formula, symmetry, system, observed, method, remark, result
Bi2Sb4Se6Te3, -, "ultrathin sheet, isotropic in-plane strain of +2.4%", -, DFT (PBE), -, mean distance to the nearest neighbour 2.913 Å; height between the outermost atoms 7.099 Å; shortest distance from Te to its first shell of neighbours 3.201 Å; longest distance from Te to its first shell of neighbours 3.264 Å
InSnTe2, P4/mmm, +0.5% biaxial strain in the (001) plane, -, DFT (PBEsol), -, lowest optical phonon at the zone centre (negative if imaginary) 29.52 cm⁻¹
Ti3Pb2BaO9, Cmmm, -, -, DFT (PBEsol), -, volume 12.3 Å³ per atom
NiAs-type CrTe, P63/mmc, -, "ordered moment 2.45 μB (NiAs type, for Cr)", HSE06 hybrid DFT, -, largest spin moment on one atom 3.866 μB
Hf2ZrS6, -, "sheet, +1% biaxial strain in its plane", -, PET-OMat-S (machine-learned potential), -, "energy relative to the unstrained cell 2.196 meV/atom; mean in-plane stress, positive in tension 0.884 N/m"
Ni2PtPdO4, C2/m, (100) in-plane biaxial strain of +2.4%, -, rSCAN, -, density of states within about 0.2 eV of the Fermi level 0.678 states/eV per atom
Bi2Ba, Cmcm, -, -, PET-OMat-S (machine-learned potential), -, lowest optical phonon at the zone centre (negative if imaginary) -97.42 cm⁻¹
ReCrS4, P2/m, -, -, PET-OMat-S (machine-learned potential), -, formation energy -0.39 eV per atom
GeSiC, Imm2, -, -, DFT (PBEsol), -, longest distance from C to its first shell of neighbours 2.036 Å
SnGe, P63mc, (11-20) in-plane biaxial strain of +1.2%, -, DFT (PBE), -, "energy relative to the unstrained cell 2.639 meV/atom; mean in-plane stress, positive in tension 1.153 GPa"
HfSi5C6, P3m1, -, -, DFT-LDA, -, formation energy -0.16 eV per atom
tetragonal perovskite TiBaO3, -, -, band gap 3.3 eV (tetragonal), TPSS, -, calculated band gap 2.02 eV
SnCo3Mo3GeSi2, Pm, -, -, PET-OMat-S (machine-learned potential), -, formation energy -0.11 eV per atom
Hg2Cd2SeTe3, Pmm2, -, -, SevenNet-0 (machine-learned potential), -, volume 35.1 Å³ per atom
In2S3, R-3m, "ε_[1-100] = +2%, uniaxial", -, PBE+D3(BJ), -, "energy relative to the unstrained cell 2.424 meV/atom; uniaxial stress, positive in tension 1.757 GPa"
SnO2, P3221, -, SnO2 (P42/mnm): band gap 3.64 eV, GW (G₀W₀@PBE), -, calculated band gap 3.40 eV
ZrHfPbBaO6, Pmmm, "ε_[010] = -1%, uniaxial", -, DFT (PBEsol), doubtful, hole mass (harmonic mean over directions) 0.554 m_e
Ti2SrBaO6, P4/mmm, -, "Ba0.5Sr0.5TiO3 (alloy, Pm-3m): optical gap 3.05 eV (film, spin-coated at 5500 rpm on Si(100), annealed 850 C, reflectance Tauc plot)", PBEsol+U, -, calculated band gap 2.16 eV
Al4As3Sb, Amm2, -, -, r2SCAN meta-GGA, -, volume 24.5 Å³ per atom
Gd2O3, P-3m1, cell parameters taken from La2O3, -, r2SCAN+rVV10, -, net magnetic moment 2.80 μB per atom
HgCdSe2, P3m1, -, -, MACE-MPA-0 (machine-learned potential), -, formation energy -0.43 eV per atom
ZnPb2Se3, I4/mmm, -, -, DFT (PBE), -, volume 27.4 Å³ per atom
Sn3TiS8, -, ultrathin sheet, -, r2SCAN meta-GGA, -, ionization potential 6.81 eV
MoZrSe4, -, ultrathin sheet, -, DFT (PBEsol), doubtful, density of states within about 0.2 eV of the Fermi level 0.615 states/eV per atom
Ge4NH4Br, -, ultrathin sheet, -, r2SCAN meta-GGA, doubtful, ionization potential 4.80 eV
Al2Ga, I4/mmm, -, -, revPBE, -, density of states within about 0.2 eV of the Fermi level 0.424 states/eV per atom
CdZnSn4O10, Amm2, -, -, vdW-DF-cx, doubtful: it includes the strain energy of another functional's geometry, formation energy -1.54 eV per atom
Al2In3Sb5, C2, cell parameters taken from Ga3Al2Sb5, -, HSE06@PBE, -, calculated smallest direct gap 1.782 eV
SnHfZr2Te8, -, "ultrathin sheet, isotropic in-plane strain of -0.8%", -, DFT (PBE), -, work function 5.13 eV
In2CS, R3m, -, -, SevenNet-0 (machine-learned potential), -, bulk modulus 74 GPa
Tl2As2TiS6, P-3, -, -, PET-MAD-S 1.6 (machine-learned potential), without LO-TO splitting, highest zone-center phonon frequency 376 cm⁻¹
Sn2PbBaO6, P4/mmm, -, -, r2SCAN+rVV10, -, volume 13.7 Å³ per atom